Calculated properties

tetragonal MoCoZn intermetallic [#107]; r2SCAN; ε_2^inter(3 eV): 23; ε_2^inter(5 eV): 11
monoclinic Na₂PuBr₂Cl₄ [#12]; r2SCAN+rVV10 shifted to the HSE06 gap; refractive index in the long-wavelength limit: 1.82; ion-clamped dielectric constant: 3.31; refractive index at 589 nm: 1.93; optical anisotropy Δn in the long-wavelength limit: 0.114; birefringence at a wavelength of 589 nm: 0.196; optical absorption edge at 1 μm⁻¹ (direct transitions only): 2.20 eV
tetragonal Hf₈Rh₃Ag intermetallic [#123]; r2SCAN; number of electrons in occupied 5d states per Hf atom: 3.0; band center ε_5d − E_F of occupied Hf states: -1.89 eV; number of electrons in occupied 4d states per Rh atom: 8.3; band center ε_4d − E_F of occupied Rh states: -3.17 eV; number of electrons in occupied 4d states per Ag atom: 9.7; band center ε_4d − E_F of occupied Ag states: -5.38 eV
tetragonal Rh₄InGa₃ intermetallic [#139]; r2SCAN; Rh 4d contribution to N(E_F) in states per eV per Rh atom: 0.44; In 5s contribution to N(E_F) in states per eV per In atom: 0.029; In 5p contribution to N(E_F) in states per eV per In atom: 0.17; Ga 4s contribution to N(E_F) in states per eV per Ga atom: 0.047; Ga 4p contribution to N(E_F) in states per eV per Ga atom: 0.15